Calculated properties

We ran r2SCAN on the 197Au Mössbauer effect in Au2AgIn [Fm-3m] and found that its ΔE_Q(Au) is 0.00 mm/s. We ran r2SCAN on Ti2VAl [Fm-3m] and found that its logarithmic derivative of the magnetic moment with respect to volume is 1.77 and its K is 120 GPa. When YNiRhGe2 [I-4m2] is calculated with r2SCAN, the Ge 4s orbital occupancy per atom is 1.3, the Ge 4s-band center vs. E_F (occupied states) is -9.62 eV, the Ge 4p orbital occupancy per atom is 3.0 and the Ge 4p-band center vs. E_F (occupied states) is -3.79 eV. We ran r2SCAN+rVV10 shifted to the HSE06 gap on C13H9ClN2O2S [P-1] and found that its direct-transition absorption onset at α = 1 × 10⁴ cm⁻¹ is 3.42 eV, its calculated energy difference ΔE (absorption onset minus band gap) is 0.16 eV, its direct-transition absorption onset at α = 10 × 10⁴ cm⁻¹ is 3.42 eV, its direct contribution to the absorption coefficient at 589 nm is 0.00 per μm and its ideal PCE at 0.5 μm absorber thickness (direct transitions only) is 1.5 %. We ran r2SCAN+U on Cs3Mn2O4 [P21/c] and found that its m_h* along b is 3.3 m0. In experiments on Li2CO3 (monoclinic, C2/c), the refractive index is 1.43 (at 589 nm, lower of two listed values). When high-pressure hexagonal Li2CO3 is calculated with r2SCAN shifted to the HSE06 gap, the refractive index n (λ → ∞) is 1.63, the electronic contribution to the dielectric constant is 2.64, the refractive index n (λ = 589 nm) is 1.64, the long-wavelength birefringence is 0.169, the birefringence at 589 nm is 0.178 and the Abbe value is 73. We ran r2SCAN+rVV10 on K2PbPuS4 [P2/m] and found that its average electron effective mass is 7.90 m0. We ran r2SCAN+U on TlPbPuBr6 [P-31c] and found that its calculated minimum direct band gap is 1.98 eV and its calculated band gap in the presence of spin-orbit coupling is 1.81 eV.